Fe1 Ni1 O8 Sb2 in Cmmm, orthorhombic by SevenNet-0 (machine-learned potential) → average volume per atom 11.5 Å3/atom
Fe1 Sn1 U1 in P$\bar{6}$2m, hexagonal by PBEsol (remark: doubtful) → average volume per atom 18.3 Å3/atom